LDA on r2SCAN+rVV10 geometries predicts that a free-standing (001) slab of monoclinic (P21/c) Hf0.5Zr0.5O2 with 6 cation layers (layer-ordered Hf/Zr, (2×1) surface cell, no adsorbates, 1 Ba on Hf sites with 1 O vacancy per 53 Å² cell, dopants in the first cation layer on the face with the lower pre-doping vacuum level) (remark: the same calculation in r2SCAN+rVV10 missed its lab check; includes a lasting rearrangement of the host) has a barium segregation energy from the film interior, negative if favorable of -3.368 eV per Ba.
one-shot HSE06 on r2SCAN+rVV10 orbitals and geometries gives an isolated slab with 6 metal-atom layers built from bulk ferroelectric Pca21 ZrO2 in the (100) orientation (polarization axis c, 1×2 in-plane supercell, no surface passivation, 1 Zr replaced by Ba plus 1 O vacancy per 51 Å², substitution in the cation layer nearest the surface) (remark: the same calculation in r2SCAN+rVV10 missed its lab check; the doped film is only metastable) a barium segregation energy from the film interior, negative if favorable of -2.669 eV per Ba.
r2SCAN on r2SCAN+rVV10 geometries predicts that a free-standing (001) slab of monoclinic (P21/c) HfO2 with 6 cation layers (p(2×1), clean surfaces, 1 substitutional Ba at Hf sites with 1 O vacancy per 53 Å² cell, dopants in the surface cation layer) (remark: the same calculation in r2SCAN+rVV10 missed its lab check; includes a lasting rearrangement of the host) has a barium segregation energy from the film interior, negative if favorable of -4.048 eV per Ba.